Calculated properties

At the r²SCAN+U level, CrSnAsO6 in P42nm shows a magnetic moment per atom of 0.00 Bohr magnetons per atom.

According to r²SCAN+rVV10, B5AsP4 in No. 20 has a formation energy per atom of -0.41 eV atom⁻¹.

At the DD-r²SCANH with spin-orbit coupling level, calcium strontium orthosilicate in No. 62 shows a theoretical bandgap energy of 7.69 eV.

According to r²SCAN, Li11Ti24N36 in No. 10 has a crystal density of 4.14 g cm⁻³, a decomposition energy (negative if stable) of 52 meV/atom, a cohesive energy of the solid of 5.82 eV atom⁻¹ and a DOS at the Fermi level of 0.09 per eV per atom.

At the r²SCAN+U level, Ni4Co2O5(O2) in No. 164 shows a magnetic moment per atom of 0.00 Bohr magnetons per atom.

According to r²SCAN, RbHg4In2Ga3Se6S6 in P1 has a bulk modulus B of 31 GPa.

At the r²SCAN+rVV10 level, Li2ZnSiTeSe3 in No. 31 shows a crystal density of 4.13 g cm⁻³, a decomposition energy (negative if stable) of 40 meV/atom and a cohesive energy of the solid of 3.38 eV atom⁻¹.

At the HSE level, Mg2AlGe2P5 in No. 82 shows a theoretical bandgap energy of 2.15 eV.